Simulation summary

formula & space group & system & experimental value & method & remark & result \\
\hline
Tm$_3$Os & Pnma, no. 62 & - & - & anisotropic Eliashberg theory in r²SCAN & - & superconducting transition temperature from anisotropic Eliashberg theory with the r2SCAN functional 0.2 K \\
In$_2$V$_2$O$_7$ & C2/m, no. 12 & - & - & DFT-HSE06 & - & calculated VBM–CBM gap 2.08 eV \\
ordered Mg$_{0.4}$Hg$_{0.2}$Zn$_{0.4}$Se & C2, no. 5 & - & - & DFT-HSE06 & - & calculated direct band gap 2.29 eV \\
Ag2PSe4 & I-42m & - & - & r²SCAN, from the Fermi surface & - & mean plasma energy ħω_p 2.14 eV \\
Ti$_2$InN MAX phase & - & - & - & DFT-r2SCAN & - & incompressibility 151 GPa \\
defect chalcopyrite HgIn2Te4 & I-4 & wavelength: 670, thickness: 2500, diameter: 30, bias: 5, gap: HSE06, bands: semilocal, shift: 0.8 & - & HSE06, with r²SCAN's spin-orbit correction and a shift set by hand & with an input set by hand & calculated photodiode band gap 1.84 eV \\
SrPb$_2$SnTe$_4$ & R-3m, no. 166 & temperature: 300 & - & r²SCAN+rVV10 & - & r2SCAN BTE lattice thermal conductivity along c at 300 K 0.81 W/mK \\
defect chalcopyrite ZnIn$_2$Se$_4$ & - & - & - & DFT-r2SCAN & - & E$_f$ -0.76 eV/atom \\
Mg$_2$Zr & I4/mmm, no. 139 & - & - & DFT-r2SCAN & - & E$_f$ -0.01 eV/atom \\
Pt2In3 & P-3m1 & - & - & r²SCAN, from the Fermi surface & - & mean plasma energy ħω_p 5.38 eV \\
LiBiSi$_2$O$_6$ & C2/c, no. 15 & - & - & r²SCAN with independent particles and HSE06's gap & - & V-number 40.9; polarization-dependent absorption edge shift 0.57 eV; ion-clamped dielectric constant within the independent-particle approximation (IPA) 3.35; photovoltaic efficiency limit for an absorber thickness of 500 nm 0.0 %; α at λ = 589 nm 0.00 per μm \\
PbTi2O6 & C2/m & - & - & DFT-r2SCAN & - & r2SCAN phonon thermal conductivity in the a direction at 300 K from Boltzmann transport theory 4.93 W/mK; b-axis lattice thermal conductivity at 300 K from the Boltzmann transport equation with r2SCAN 7.17 W/mK; r2SCAN BTE lattice thermal conductivity along c at 300 K 5.17 W/mK; phonon MFP at 50% of cumulative κ$_L$ at 300 K from the Boltzmann transport equation with r2SCAN 22.1 nm; r2SCAN-BTE orientationally averaged lattice thermal conductivity at 300 K in the isotopically pure limit 5.73 W/mK; 4-phonon to total scattering rate ratio for heat-carrying modes (phonon BTE, r2SCAN, 300 K) 6.0 % \\
Ca3Mo2O7 & Cmc21 & - & - & r²SCAN, for one domain at 0 K & - & unsigned longitudinal piezoelectric modulus d in the c direction 5.0 pC/N \\
Nb$_4$AlC$_2$ & Cmcm, no. 63 & - & - & phonons alone in r²SCAN, at 300 K & - & r2SCAN electron mean free path at 300 K, including any spin-orbit correction 4.8 nm; phonon contribution to the electrical resistivity at 300 K 39.56 μΩ·cm \\
LaHg$_2$ & P6/mmm, no. 191 & - & - & rev-vdW-DF2 & - & density 11.50 g/cm³; energy relative to competing phases -16 meV/atom; DOS at E$_F$ 0.74 per eV per atom \\
Ho2MnOs3 & R-3m & - & - & DFT-r2SCAN & - & E$_f$ -0.36 eV/atom \\
SrC$_2$O$_2$N$_2$ & R3c, no. 161 & - & - & DFT-HSE06 & - & calculated VBM–CBM gap 5.38 eV \\
Sc3As2S & Immm & - & - & DFT-PBEsol & - & magnetic moment 0.00 Bohr magnetons per atom \\
stannite Cu2HgSiTe4 & I-42m & - & density = 6.5416 g/cm³ (tetragonal, calculated from X-ray cell) & DFT-r2SCAN & - & density 6.42 g/cm³; energy relative to competing phases 0 meV/atom; cohesive energy (E$_{coh}$) 2.90 eV/atom \\
Na2ZnPtO4 & P2/c & temperature: 600, bands: hse06, doping: 19 & - & Boltzmann transport at a constant relaxation time (r²SCAN's bands fitted to HSE06's, with spin-orbit coupling) & - & p-type Seebeck coefficient S (10¹⁹ cm⁻³, 600 K, CRTA) 555 μV/K; conductivity mass of holes (p = 10¹⁹ cm⁻³, T = 600 K) 6.82 m_e; p-type complexity factor N$_v$*K* at 600 K and p = 10¹⁹ cm⁻³ 0.4; (S²σ)_max for hole doping (CRTA, τ = 10 fs, T = 600 K) 9.9 μW/(cm K²); maximum p-type power factor along the best axis at 600 K (τ = 10 fs) 15.6 μW/(cm K²); best-to-worst-axis S²σ ratio at 600 K, at the hole concentration that maximizes the best-axis S²σ 3.0 \\
Rh$_3$Te$_2$ & Cmcm, no. 63 & - & - & DFT-r2SCAN & - & G 56 GPa; modulus of elasticity 150 GPa \\
PdIn$_4$ & P4/nbm, no. 125 & (111) face & - & r²SCAN+rVV10 & - & specific surface energy 0.72 J/m² \\
Zr$_2$N & P4$_2$/mnm, no. 136 & - & - & DFT-r2SCAN & - & phonon-limited resistivity along the most conductive direction at 300 K 15.55 μΩ·cm \\
BaTl2 & P63/mmc & - & - & optB86b-vdW & - & magnetic moment 0.00 Bohr magnetons per atom \\
BaYZn$_3$GaO$_7$ & P6$_3$mc, no. 186 & - & - & DFT-r2SCAN & - & density 5.60 g/cm³; energy relative to competing phases -15 meV/atom; cohesive energy (E$_{coh}$) 4.97 eV/atom \\
Cs$_6$Ni$_5$F$_{16}$ & Cmce, no. 64 & (110) face & - & DFT-r2SCAN & - & specific surface energy 0.33 J/m² \\
CaAu$_5$Zn & I-4m2, no. 119 & - & - & DFT-r2SCAN & - & magnetic moment 0.00 Bohr magnetons per atom \\
Zr$_3$WN$_6$ & Cmc2$_1$, no. 36 & - & - & r²SCAN+rVV10 & - & magnetic moment 0.00 Bohr magnetons per atom \\
Ba5Zn6 & Cmmm & - & - & r²SCAN+rVV10, from the Fermi surface & - & mean plasma energy ħω_p 2.49 eV \\
MgHf$_4$N$_5$ & C2/m, no. 12 & (101) face & - & DFT-r2SCAN & - & work function φ 1.93 eV \\
alpha-MnSe & Fm-3m, no. 225 & (100) face & - & DFT-r2SCAN & - & ionization potential (IP) 4.87 eV \\
ordered Ga$_{0.5}$Al$_{0.5}$Sb & R3m, no. 160 & - & - & r²SCAN+rVV10 & - & r2SCAN phonon thermal conductivity in the a direction at 300 K from Boltzmann transport theory 41.33 W/mK; b-axis lattice thermal conductivity at 300 K from the Boltzmann transport equation with r2SCAN 41.33 W/mK; r2SCAN BTE lattice thermal conductivity along c at 300 K 38.05 W/mK; phonon MFP at 50% of cumulative κ$_L$ at 300 K from the Boltzmann transport equation with r2SCAN 825.6 nm; r2SCAN-BTE orientationally averaged lattice thermal conductivity at 300 K in the isotopically pure limit 41.11 W/mK; 4-phonon to total scattering rate ratio for heat-carrying modes (phonon BTE, r2SCAN, 300 K) 18.9 % \\